With B1WC, we obtain for Al$_{2}$AsIn$_{3}$Sb$_{4}$ in R3m, No. 160 (-1.5% biaxial strain in the (0001) plane, other dimensions held) a theoretical minimum vertical band gap of 0.452 eV.